crystal; symmetry; theory; remark; ΔH_mix relative to Al3GaAs4 (P3m1) and Al3BAs4 (P3m1) [meV atom⁻¹]
Al6GaBAs8; P3m1; PBEsol; doubtful: the cell and its end members may not have kept one structure; 9.394